We ran PBE on WGeSi [I4mm] and found that its heat of formation is -0.1 eV per atom.